Computed values

ωB97X-D3(BJ) run on gaseous Al(CH3CH(CH3)O)(CH2)(CH3) finished: dipole moment μ = 1.12 D
PBE0-D3(BJ) run on gaseous GeMe3(NiPr2) finished: electric dipole moment = 0.29 D, E(HOMO) = -5.67 eV, calculated E_gap (HOMO-LUMO) = 5.41 eV, ZPE correction to the electronic energy = 801.3 kJ mol⁻¹, standard molar entropy at 298 K = 543 J/(mol K), harmonic IR peak position of the most intense band = 836 cm-1
PBE0-D3(BJ) run on gaseous Zr(OMe)3(SMe) finished: electric dipole moment = 2.87 D, E(HOMO) = -6.36 eV, calculated E_gap (HOMO-LUMO) = 5.88 eV, ZPE correction to the electronic energy = 427.1 kJ mol⁻¹, standard molar entropy at 298 K = 552 J/(mol K), harmonic IR peak position of the most intense band = 1209 cm-1
PBE0-D3(BJ) run on gaseous Ga(OMe)3 finished: electric dipole moment = 0.00 D, E(HOMO) = -7.85 eV, calculated E_gap (HOMO-LUMO) = 6.95 eV, ZPE correction to the electronic energy = 328.5 kJ mol⁻¹, standard molar entropy at 298 K = 441 J/(mol K), harmonic IR peak position of the most intense band = 1113 cm-1
scalar-relativistic r2SCAN run on an isolated pair of neutral Mn and Te atoms, lowest electronic state found, positive if the Te end is positive finished: dipole moment at a separation of 2.2 Å = -4.64 D
PBE0-D3(BJ) run on gaseous AuCl(CO) finished: electric dipole moment = 3.67 D, E(HOMO) = -8.31 eV, calculated E_gap (HOMO-LUMO) = 5.98 eV, ZPE correction to the electronic energy = 25.0 kJ mol⁻¹, standard molar entropy at 298 K = 297 J/(mol K), harmonic IR peak position of the most intense band = 2229 cm-1
scalar-relativistic r2SCAN run on isolated neutral Cr–I atom pair, lowest electronic state found, positive if the I end is positive finished: dipole moment at a separation of 1.3 Å = -0.53 D, dipole moment at a separation of 1.4 Å = -1.48 D, dipole moment at a separation of 1.5 Å = -2.05 D, dipole moment at a separation of 1.6 Å = -2.31 D, dipole moment at a separation of 1.8 Å = -2.71 D, dipole moment at a separation of 2 Å = -3.14 D
ωB97M-V without VV10//ωB97X-D3(BJ) run on gaseous RuI, name: ruthenium monoiodide finished: μ = 4.88 D
ωB97M-V without VV10//ωB97X-D3(BJ) run on gaseous HfCl(OEt), name: chloro(ethoxo)hafnium (remark: the spin-orbit correction may lower a closed shell slightly too much) finished: μ = 3.30 D
scalar-relativistic r2SCAN run on isolated neutral I–Pt atom pair, lowest electronic state found, positive if the Pt end is positive finished: dipole moment at a separation of 1.5 Å = 0.66 D, dipole moment at a separation of 1.6 Å = 0.80 D, dipole moment at a separation of 1.8 Å = 0.82 D, dipole moment at a separation of 2 Å = 0.79 D, dipole moment at a separation of 2.2 Å = 0.92 D
PBE0-D3(BJ) run on gaseous MnCp(CO)2(CNMe), CNMe: methyl isocyanide finished: electric dipole moment = 4.39 D, E(HOMO) = -5.95 eV, calculated E_gap (HOMO-LUMO) = 5.56 eV, ZPE correction to the electronic energy = 397.1 kJ mol⁻¹, standard molar entropy at 298 K = 484 J/(mol K), harmonic IR peak position of the most intense band = 2253 cm-1
PBE0-D3(BJ) run on gaseous ScCp2(nPr) finished: electric dipole moment = 0.70 D, E(HOMO) = -5.84 eV, calculated E_gap (HOMO-LUMO) = 4.77 eV, ZPE correction to the electronic energy = 685.0 kJ mol⁻¹, standard molar entropy at 298 K = 492 J/(mol K), harmonic IR peak position of the most intense band = 804 cm-1
PBE0-D3(BJ) run on gaseous [VPh4]2 (remark: a ground state's spin is unsure) finished: electric dipole moment = 0.01 D, E(HOMO) = -6.01 eV, calculated E_gap (HOMO-LUMO) = 3.39 eV, ZPE correction to the electronic energy = 1898.8 kJ mol⁻¹, standard molar entropy at 298 K = 1104 J/(mol K), harmonic IR peak position of the most intense band = 714 cm-1
PBE0-D3(BJ) run on gaseous Ru(guan)3, guan: N,N'-diisopropyl-2-dimethylamidoguanidinato finished: electric dipole moment = 0.14 D, E(HOMO) = -4.57 eV, calculated E_gap (HOMO-LUMO) = 3.25 eV, ZPE correction to the electronic energy = 2290.1 kJ mol⁻¹, standard molar entropy at 298 K = 1073 J/(mol K), harmonic IR peak position of the most intense band = 1566 cm-1
PBE0-D3(BJ) run on gaseous CdMe finished: electric dipole moment = 0.07 D, E(HOMO) = -5.01 eV, calculated E_gap (HOMO-LUMO) = 2.76 eV, ZPE correction to the electronic energy = 89.0 kJ mol⁻¹, standard molar entropy at 298 K = 264 J/(mol K), harmonic IR peak position of the most intense band = 1044 cm-1
PBE0-D3(BJ) run on gaseous BiMe finished: electric dipole moment = 0.28 D, E(HOMO) = -5.74 eV, calculated E_gap (HOMO-LUMO) = 3.37 eV, ZPE correction to the electronic energy = 91.7 kJ mol⁻¹, standard molar entropy at 298 K = 272 J/(mol K), harmonic IR peak position of the most intense band = 474 cm-1
scalar-relativistic r2SCAN run on isolated neutral Ar–Mn atom pair, lowest electronic state found, positive if the Mn end is positive finished: dipole moment at a separation of 1.8 Å = -3.53 D, dipole moment at a separation of 2 Å = -3.42 D, dipole moment at a separation of 2.2 Å = -3.14 D, dipole moment at a separation of 2.4 Å = -2.73 D, dipole moment at a separation of 2.6 Å = -2.26 D, dipole moment at a separation of 2.8 Å = -1.78 D
ωB97X-D3(BJ) run on gaseous RuCpCl finished: dipole moment μ = 4.54 D
ωB97M-V without VV10//ωB97X-D3(BJ) run on gaseous Ni(iPr-amd), name: (N,N'-diisopropylacetamidinato)nickel finished: μ = 0.08 D
PBE0-D3(BJ) run on gaseous Ti(NMe2)3(StBu) finished: electric dipole moment = 2.36 D, E(HOMO) = -5.93 eV, calculated E_gap (HOMO-LUMO) = 5.03 eV, ZPE correction to the electronic energy = 969.2 kJ mol⁻¹, standard molar entropy at 298 K = 655 J/(mol K), harmonic IR peak position of the most intense band = 2976 cm-1
PBE0-D3(BJ) run on gaseous WF5(OiPr) finished: electric dipole moment = 5.51 D, E(HOMO) = -9.95 eV, calculated E_gap (HOMO-LUMO) = 6.47 eV, ZPE correction to the electronic energy = 290.4 kJ mol⁻¹, standard molar entropy at 298 K = 477 J/(mol K), harmonic IR peak position of the most intense band = 684 cm-1
PBE0-D3(BJ) run on gaseous Ru(PF3)5 finished: electric dipole moment = 0.01 D, E(HOMO) = -7.51 eV, calculated E_gap (HOMO-LUMO) = 6.12 eV, ZPE correction to the electronic energy = 143.1 kJ mol⁻¹, standard molar entropy at 298 K = 707 J/(mol K), harmonic IR peak position of the most intense band = 929 cm-1
scalar-relativistic r2SCAN run on isolated neutral V–Ga atom pair, lowest electronic state found, positive if the Ga end is positive finished: dipole moment at a separation of 1.2 Å = -5.06 D, dipole moment at a separation of 1.3 Å = -4.84 D, dipole moment at a separation of 1.4 Å = -2.82 D, dipole moment at a separation of 1.5 Å = -3.08 D, dipole moment at a separation of 1.6 Å = -0.48 D, dipole moment at a separation of 1.8 Å = -1.12 D
PBE0-D3(BJ) run on gaseous BiHCl2 finished: electric dipole moment = 3.74 D, E(HOMO) = -8.14 eV, calculated E_gap (HOMO-LUMO) = 5.96 eV, ZPE correction to the electronic energy = 22.2 kJ mol⁻¹, standard molar entropy at 298 K = 323 J/(mol K), harmonic IR peak position of the most intense band = 1810 cm-1